Simulation summary

Crystal; Symmetry; Case; Method; Bader charge on K for defect charge state q = +1 [e]
cubic ordered AlSb0.125As0.875; F-43m; K_i, ordered alloy; r²SCAN; 0.59